DFT results

A neutral Rh monovacancy in rhombohedral RhPt3Pd3 [R-3, no. 148] (vs. pure elements, 28 atoms/cell) was studied in DFT (r2SCAN), where its formation energy equals 0.80 eV.
Within DFT (r2SCAN), Te substituting for I (site 1 of 2) in Na2SrSnI6 [R3] (1 in 18) is found to have a net spin moment of the cell of 1 μB and a largest spin moment on one atom of 0.287 μB.
Within DFT-PBEsol, a H dopant on an O site (site 3 of 4) in monoclinic CaAl2O4 [P21/m, no. 11] (with 12.5% hydrogen) is found to have a net spin moment of the cell of 1 μB and a largest spin moment on one atom of 0.141 μB.
The (001) surface of PtO2 [Pa-3] (12.3 Å film) was studied in DFT (r2SCAN), where its mean distance to the nearest neighbour equals 1.978 Å, its distance between the film's outermost nuclei equals 11.57 Å and its shortest distance between two atoms equals 1.884 Å.
The (11-20) surface of Ti6GaN [R-3] (11.5 Å film) was studied in DFT-PBEsol, where its surface energy equals 2.31 J/m2.
Within SevenNet-l3i5 (machine-learned potential), a neutral P monovacancy (6-fold site) in monoclinic La2Pd4P3 [C2, no. 5] (vs. pure elements, 36 atoms/cell) is found to have a formation energy of 2.01 eV.
triclinic La3Ga3Al [P-1, no. 2] was studied in HISS, where its density of states within about 0.4 eV of the Fermi level equals 0.419 states/eV per atom.
Within DFT (LDA), a Cu dopant on a Mg site in tetragonal MgC2 [P42/mnm, no. 136] (1-in-16 replacement) is found to have a net spin moment of the cell of 0.998 μB and a largest spin moment on one atom of 0.449 μB.
Within PET-MAD-S 1.6 (machine-learned potential), Ca3WN3 [P63/m] is found to have a volume of 17.2 Å³/atom.
Within BEEF-vdW, tetragonal W2B [I4/mcm, no. 140] is found to have a density of states within about 0.4 eV of the Fermi level of 0.542 states/eV per atom.
orthorhombic Sc3PdO(110) surface [Cmcm, no. 63] (film thickness 9.5 Å) was studied in DFT (r2SCAN), where its surface energy equals 1.42 J/m2.
Within PET-MAD-S 1.6 (machine-learned potential), trigonal LaAu2ZnGa2(11-20) surface [P-3m1, no. 164] (film thickness 8.7 Å) is found to have a surface energy of 1.01 J/m2.
Within DFT (r2SCAN), tetragonal BaTiPt [P4/nmm, no. 129] is found to have a formation energy of -0.66 eV/atom.
A La dopant on a Ba site in tetragonal BaIrGa6 [P4/mmm, no. 123] (1-in-4 replacement) was studied in DFT-PBEsol, where its substitution energy equals -0.70 eV.
An O dopant on a S site in chalcopyrite CuBS2 (1-in-16 replacement) was studied in SOGGA (remark: doubtful: it includes the strain energy of another functional's geometry), where its substitution energy equals -1.53 eV.
Within rVV10, a Ta dopant on a Nb site (site 1 of 2) in NbS3-I (1-in-8 replacement) is found to have a substitution energy of 0.23 eV.
A neutral Sn monovacancy (next to 3 Sc, 6 Sn and 3 Zr) in trigonal Sc3ZrSn2N2 [P3m1, no. 156] (vs. pure elements, 32 atoms/cell) was studied in r²SCAN+SOC (remark: doubtful: it includes the strain energy of another functional's geometry), where its formation energy equals 2.18 eV.
Pt substituting for Ni (site 2 of 5) in Co2PdNi5 [R3m] (5% Pt) was studied in DFT (r2SCAN), where its density of states within about 0.4 eV of the Fermi level equals 1.062 states/eV per atom, its spin polarisation near the Fermi level equals -73.00 %, its net spin moment of the cell equals 30.48 μB and its largest spin moment on one atom equals 1.981 μB.
A neutral Cr monovacancy in monoclinic Ca2CrTaO6 [C2/m, no. 12] (40-atom host supercell) was studied in hybrid DFT (HSE06) (remark: not the ground state), where its net spin moment of the cell equals 6 μB and its largest spin moment on one atom equals 1.833 μB.
A (100)-oriented film of Na3H2I (ca. 9 Å thick, in the ordered crystal's own setting, outermost Na sites occupied by Ag) was studied in DFT (r2SCAN), where its ionization energy equals 5.54 eV.
CuSO4 [P21/m] was studied in HSE06+D3(BJ) (remark: not the ground state), where its mean electron effective mass equals 3.31 m_e.
Within DFT (r2SCAN), a neutral H interstitial defect in monoclinic MgCd4SeTe4 [Cm, no. 8] (30-atom host supercell) is found to have a largest shift of a host atom of 0.613 Å.
tetragonal Ni4Cu4Zn(001) surface [I4/mmm, no. 139] (film thickness 7.1 Å) was studied in DFT (r2SCAN), where its surface energy equals 2.09 J/m2.
Within DFT (r2SCAN), Cd substituting for Hf in HfCoSi [Pnma] (1 in 8) is found to have a density of states within about 0.4 eV of the Fermi level of 0.637 states/eV per atom.